| compound | space group | system | theory | remark | formation energy E_f [eV] |
|---|---|---|---|---|---|
| rhombohedral MoIr3O8 | R-3, rhombohedral | V_O^{0} (next to 2 Ir and 1 Mo), vs. pure elements, 24 atoms/cell | DFT (LDA) | - | 4.9 |
| monoclinic ordered W0.75Mo0.25S0.25Se1.75 | Pm, monoclinic | V_Se^{0} (site 6 of 7), vs. pure elements, 24 atoms/cell | hybrid DFT (HSE06) | doubtful: it includes the strain energy of another functional's geometry | 3.1 |
| orthorhombic Ca2VO3 | Immm, orthorhombic | Vac_V^{0}, vs. pure elements, 36 atoms/cell | DFT (r2SCAN) | - | 1.0 |
| ordered Hf0.8Zr0.2Se1.6Te0.4 | - | Zr_Hf^{0} (site 2 of 4) in a sheet, vs. pure elements, 30 atoms/cell | PET-OMat-S (machine-learned potential) | doubtful | 0.0 |